DFT results

With DFT-r2SCAN, we obtain for the 197Au Mössbauer spectrum of Ti₄CuAu (#123) a gold quadrupole splitting Δ of -1.82 mm/s, an EFG tensor eigenvalue V_zz for Au of -17.2 ×10²¹ V/m² and an electric field gradient asymmetry η at the gold nucleus of 0.00.
With DFT-r2SCAN, we obtain for Y₂VO₄(PO₄) (#119) a root mean square atomic displacement (Y, ∥ c, 298 K) of 0.059 angstrom, an rms displacement of Y perpendicular to c at 298 K of 0.070 angstrom, a root mean square atomic displacement (V, ∥ c, 298 K) of 0.052 angstrom, an rms displacement of V perpendicular to c at 298 K of 0.068 angstrom, a root mean square atomic displacement (P, ∥ c, 298 K) of 0.055 angstrom and an rms displacement of P perpendicular to c at 298 K of 0.068 angstrom.
With DFT-r2SCAN, we obtain for Sc₆PtGa₅ (#65) an EFG tensor eigenvalue V_zz for Pt of -4.36 ×10²¹ V/m² and an electric field gradient asymmetry η at the platinum nucleus of 0.04.
Calculations on Sc₂Fe₃Ge₄ (#69) with r2SCAN + spin-orbit coupling yield a magnetic anisotropy constant K of 0.28 MJ/m³, a MCA energy of 0.082 meV per magnetic atom, an anisotropy field of 1.3 T and a magnetic hardness parameter √(K/(μ₀M_s²)) of 1.10.
Calculations on HgMnCl₄ (#166) with r2SCAN + spin-orbit coupling yield an orbital moment of Mn for c-axis magnetisation of 0.005 μ_B and a manganese orbital moment m_orb for S ∥ a of 0.004 μ_B.
With DFT-r2SCAN, we obtain for Mg₂Ir₅GaSi₂ (#127) an electric field gradient asymmetry η at the silicon nucleus of 0.63.
With DFT-r2SCAN, we obtain for the 193Ir Mössbauer spectrum of Ce₃Ir₂Cu₂Si₄ (#71) an iridium quadrupole splitting Δ of -0.97 mm/s, an EFG tensor eigenvalue V_zz for Ir of -6.28 ×10²¹ V/m² and an electric field gradient asymmetry η at the iridium nucleus of 0.13.
With r2SCAN+rVV10 with HSE06 band edges, we obtain for I4/mmm Bi2O2Se(103) on Imma MgB7(010) (remark: this method missed its lab check) an electron barrier from MgB₇ into Bi₂O₂Se of -1.49 eV.
Calculations on a trigonal SrMg₂Bi₂(0001)/chalcopyrite MgGeAs₂(110) stack with r2SCAN+rVV10 with HSE06 band edges (remark: this method missed its lab check) yield a hole barrier from SrMg₂Bi₂ into MgGeAs₂ of 0.83 eV.
Calculations on Fe2Co3Ir4 (C2/m) with r2SCAN + spin-orbit coupling yield a Fe orbital moment for magnetization along the b axis of 0.081 μ_B and a m_L(Fe) with the spin axis along [−0.04 0 1] of 0.068 μ_B.
With HSE06 + spin-orbit coupling, we obtain for holes in beta′-Mg₉Si₅ a highest power factor normalised by the relaxation time at 900 K of 80 ×10¹⁰ W/(m K² s).
With r2SCAN + spin-orbit coupling, we obtain for CdZn₄S₅ (#156) a Seebeck coefficient S_a of the undoped material at 900 K of -662 μV/K and a thermopower S (undoped, c direction, 900 K) of -1093 μV/K.
Calculations on holes in ZnIn₄P₄S (#160) with r2SCAN + spin-orbit coupling (remark: The undoped crystal's own electrons and holes change the coefficient by 10 μV/K or more up to 10¹⁸ per cm³ at 900 K, and the second set's often at heavier doping and lower temperature too. Those values hang on the gap, and on giving electrons and holes the same relaxation time. r2SCAN usually makes a gap too narrow. HSE06 gives these bands a gap of 1.36 eV) yield a Seebeck coefficient α for a doping density of 1e+21/cm³ at 300 K of 25 μV/K.
Calculations on the 197Au Mössbauer spectrum of Y₂NiAuAl₄ (#38) with DFT-r2SCAN yield a gold quadrupole splitting Δ of 1.67 mm/s, an EFG tensor eigenvalue V_zz for Au of 15.7 ×10²¹ V/m² and an electric field gradient asymmetry η at the gold nucleus of 0.12.
Calculations on Cl on O's site in Ba4Nb2O9 (P63/m) (site 12i at 0.11 0.36 0.61) with r2SCAN with HSE06 band edges yield a classical barrier height E_b for nonradiative h⁺ capture at q = 0 of 2.05 eV.
With r2SCAN+U+rVV10, we obtain for Co(CO3)(O2) (P1) a formation energy of -1.0 eV atom⁻¹.
With HSE06 + spin-orbit coupling, we obtain for Ga₂SnSe₄ (#66) a Seebeck coefficient S (undoped, DOS scattering, 900 K) of 545 μV/K.
Calculations on V2WPd (Cmmm) with r2SCAN + spin-orbit coupling yield a magnetic anisotropy constant K of 0.34 MJ/m³ and a MCA energy of 0.062 meV per magnetic atom.
Calculations on Ni₂RhPt₉ (#123) with r2SCAN + spin-orbit coupling yield an orbital moment of Ni for c-axis magnetisation of 0.004 μ_B, an orbital moment of Rh for c-axis magnetisation of 0.017 μ_B, a nickel orbital moment m_orb for S ∥ a of -0.017 μ_B and a rhodium orbital moment m_orb for S ∥ a of 0.015 μ_B.
Calculations on a phosphorus self-interstitial in Al₂AsP (#115) with r2SCAN with HSE06 band edges (remark: further charges may be stable) yield an ε(+/3+) − E_v of 0.17 eV and an E_c − ε(+/3+) of 1.75 eV.
Calculations on amorphous Fe₇₈B₁₆C₆ with DFT-r2SCAN (remark: a learned potential made the glass) yield a Young's modulus (Y) of 163.340 GPa.
With DFT-r2SCAN, we obtain for PdCu2Au2Zn2 (C2/m) an EFG tensor eigenvalue V_zz for Au of 8.03 ×10²¹ V/m², an electric field gradient asymmetry η at the gold nucleus of 0.98, a size of the Au NMR quadrupolar coupling C_Q of 106 MHz and a highest nuclear quadrupole resonance frequency of gold of 61.0 MHz.
Calculations on La₃AuSnS₇ (#173) with DFT-r2SCAN yield an EFG tensor eigenvalue V_zz for Au of 38.7 ×10²¹ V/m² and an electric field gradient asymmetry η at the gold nucleus of 0.00.
Calculations on Cu3MgNi4O12 (Im-3) with DFT-r2SCAN yield a spin wave stiffness parameter D_sw of 765 meV Å² and an exchange stiffness coefficient of 5.1 pJ/m.